Computed values

| crystal | space group | system | functional | result |
|---|---|---|---|---|
| monoclinic La₃Pt₄Zn₃Cd | #8 | - | PET-OMAD-S (machine-learned potential) | compression modulus 94 GPa |
| V11Pt | Immm | (001) surface, 18.7 Å film | PET-OMAD-S (machine-learned potential) | surface energy per unit area 2.86 J/m2 |
| (010) orthorhombic HfNiGe surface | #62 | 5.7 Å film | DFT-PBEsol | surface energy per unit area 2.40 J/m2 |
| tetragonal Hf₂VC₃ | #139 | - | HSE12s+SOC | electronic density of states near the Fermi level (within about 0.2 eV) 0.271 states/eV per atom |
| (10-10) trigonal Ca₃Mg₄Y₂ surface | #164 | 9.5 Å film | DFT-r2SCAN | workfunction 2.94 eV |
| hexagonal WMo₂SnS₈ | #187 | neutral sulfur-site vacancy (VS) (site 1 of 4), 48-atom cell | HSE06+D3(BJ) | calculated widest DOS gap near the Fermi level E_F 0.530 eV; calculated energy of the lowest unoccupied state relative to the highest occupied state 0.530 eV |
| HfAu₄Ga | - | (100) surface slab, about 7 Å thick ({110} on the underlying tetragonal axes), with Ag for the outermost Au | DFT-PBEsol | workfunction 4.67 eV |
| Ta5Al3 | Cmmm | In substituting for Al (next to 4 Al and 8 Ta), 1 in 12 | DFT-HSE06 | substitution energy E_sub 0.95 eV |